1. reaction cyclo[C(C(C)(CH2))CH(O)CC(C)CHCH]* → CH2C(C)CCHCHC(C)CCHO* on Ru(0001): rev-vdW-DF2 d(C–C) at the saddle point for the bond being cleaved 1.83 Å, abs(ν_imag) at the TS, rigid slab 397 1/cm, net QTAIM charge on the adsorbate in the transition state -2.08 e, ZPE correction to Ea,fwd -0.11 eV